formula  symmetry  method  result
Au<sub>2</sub>Ba<sub>4</sub>Sn<sub>21</sub>  Fmm2  r²SCAN  ΔH<sub>f</sub> -0.31 eV per atom
Ca<sub>2</sub>La<sub>2</sub>Li<sub>12</sub>Te<sub>3</sub>  R-3m  r²SCAN  crystal density 2.79 g/cm³; E<sub>hull</sub> (compound itself excluded from the hull) 59 meV per atom; cohesive energy of the solid 2.53 eV per atom; DOS at E<sub>F</sub> 0.47 per eV per atom